When lanthanum ferroborate (R32, #155) is calculated with DFT (r2SCAN), the net magnetic moment μ is 0.00 μB per atom. We ran DFT (r2SCAN) on Cr2VS4 (Cm, #8) and found that its net magnetic moment μ is 0.00 μB per atom.